Computed values

At the r²SCAN+U+rVV10 level, MnGaBrCl4 in C2/m, no. 12 shows an in-plane electron mass of 0.52 m_0, an electron DOS effective mass of 0.60 m_0, a CB effective density of states at 300 K of 1.2e+19 per cm³, an energy offset of the next same-spin conduction band of 0.21 eV, an effective mass (holes) of 10 m_0 and an intralayer hole effective mass of 7.6 m_0.